hybrid DFT (HSE06) predicts that interstitial Sb in In3AlSb4 (space group P-43m) has a transition level above valence band (+1/0) of 0.67 eV and a transition level below conduction band (+1/0) of 0.17 eV.

hybrid DFT (HSE06) gives a (010)-oriented triclinic C2H7GdO8S surface (space group No. 2) (top layer H (out of HO), then C (out of CH2O), H2O (out of CH2O), H, C, O (out of HO) and H, from the bulk band edges) an electron affinity of 1.1 eV.

DD-RSH-CAM predicts that As on O's site in bixbyite In2O3 (space group Ia-3) has a transition level above valence band (+3/+1) of 2.79 eV and a transition level below conduction band (+3/+1) of 0.91 eV.

DD-RSH-CAM gives In on Ge's site in Ru2Ge3 (space group Pbcn) (site 8d at 0.13 0.4 0.4) a transition level above valence band (0/-1) of 0.00 eV and a transition level below conduction band (0/-1) of 0.64 eV.